Computed values

wurtzite GaN, B_{Ga}-As_{N} pair, charge +1, spin 1/2, about Cs symmetry, nucleus: Ga with 4 N at 1.95 to 2.10 Å, 3.12 Å from the atom with the most spin; PBEsol on HSE06 geometries; ⁶⁹Ga quadrupolar coupling constant C_Q 20.3 MHz; integrated spin magnetization in the atom's Voronoi volume 0.001 electrons